First-principles data

## Ti4V4Fe15Si9 in R3m
r2SCAN results
shear modulus: 160 GPa
Young's modulus: 398 GPa

## sodium nickel hafnium oxide (Na$_2$NiHfO$_4$) in #10, transition: Néel
r²SCAN+U fit to orders results
mean-field Néel temperature by the fit to orders: 24 K
Curie-Weiss temperature by the fit to orders: 5 K

## LiSc3O3N in Pm-3m
r²SCAN, from the optical spectrum results
plasma energy of the free electrons: 4.44 eV

## ordered Cd$_{0.5}$Zn$_{0.5}$As$_2$ in #22, temperature: 900, bands: hse06, carriers: holes, doping: 19
AMSET without the carriers' screening of phonons (r²SCAN's bands fitted to HSE06's, with spin-orbit coupling) results
mobility of holes at 900 K by AMSET: 19 cm²/(V s)
mobility of holes at 900 K by AMSET along the second-best axis: 19 cm²/(V s)
share of polar phonons in the pure crystal's scattering of holes at 900 K: 95 %
rate at which polar phonons scatter holes in the pure crystal at 900 K: 124.9 per ps
mobility with 10¹⁹ holes per cm³ at 900 K by AMSET: 17 cm²/(V s)
conductivity with 10¹⁹ holes per cm³ at 900 K by AMSET: 28 S/cm

## strontium titanium oxide (Sr$_3$Ti$_3$O$_8$) in #65
r2SCAN results
remark: the magnetic order is undecided
net moment: 0.03 μB/atom

## actinium bismuth oxide (Ac$_2$BiO$_2$) in #64, temperature: 300, bands: hse06
Boltzmann transport with scattering in proportion to the density of states (r²SCAN's bands fitted to HSE06's, with spin-orbit coupling) results
Seebeck coefficient without doping at 300 K, with scattering in proportion to the density of states: 252 μV/K

## Ni4Nb2O9 in P-3c1
r²SCAN+U results
largest atomic moment: 1.69 μB
magnetisation: 0.00 T
lead of parallel spins over the best other order: -9 meV per magnetic atom

## SiTe$_4$Tl$_2$Zn in #121, temperature: 600, bands: hse06, carriers: holes, doping: 19
perturbation theory (r²SCAN) results
electronic permittivity, as AMSET was given it: 10.5

## neodymium cadmium sulfide (Nd$_4$Cd$_{15}$S$_{21}$) in #157
r2SCAN results
density: 4.64 g/cm³
energy above competing phases: 44 meV/atom

## (01$\bar{1}$2) delafossite copper gallium oxide surface
r2SCAN results
ionization energy: 4.91 eV

## BiCuSe2 in Fd-3m
r²SCAN+rVV10 results
density: 8.11 g/cm³
cohesive energy: 3.25 eV/atom

## CrAlB in Cmcm
r2SCAN results
volume: 10.1 Å³/atom

## ZnReN3 in R3c
r2SCAN results
volume: 10.9 Å³/atom

## LiInSb4 in Pnma, temperature: 300
r2SCAN results
lattice thermal conductivity along c at 300 K by the Boltzmann equation in r2SCAN: 0.38 W/(m K)

## AlLiP$_2$Se$_6$ in #163
HSE06+D3 results
calculated least direct gap: 2.88 eV
density: 4.40 g/cm³
energy above competing phases: -73 meV/atom

## Ge3Te2Se in P3m1
HSE06 results
calculated band gap: 0.73 eV